monoclinic Rh$_2$GeSi (space group No. 11), (011) surface | PET-MAD, on a structure that it relaxed and DFT didn't | adsorption energy E$_{ads}$ of COOH (structure optimized and energy computed with a machine-learning interatomic potential): -1.48 eV | adsorption energy E$_{ads}$ of HCOO (structure optimized and energy computed with a machine-learning interatomic potential): -2.10 eV | COOH adsorption energy minus HCOO adsorption energy, relaxed and evaluated with a machine-learned interatomic potential: 0.62 eV
Pt2In3 (space group P63/mmc), (0001) surface | learned potential, on a structure that it relaxed and DFT didn't | adsorption energy E$_{ads}$ of COOH (structure optimized and energy computed with a machine-learning interatomic potential): -0.65 eV | adsorption energy E$_{ads}$ of HCOO (structure optimized and energy computed with a machine-learning interatomic potential): -0.74 eV | COOH adsorption energy minus HCOO adsorption energy, relaxed and evaluated with a machine-learned interatomic potential: 0.09 eV